## vacuum-separated HfO₂ (011) slab containing 8 cation layers and constructed from the monoclinic structure (space group P21/c), with 2 adsorbed H₂O per face in a 37 Å² surface unit cell
one-shot HSE06 on r2SCAN+rVV10 orbitals and geometries results
remark: not checked against measurements; sensitive to the arrangement of H; the k-mesh can miss a band edge
electron affinity (from the bulk band edge, mean of both faces): 1.77 eV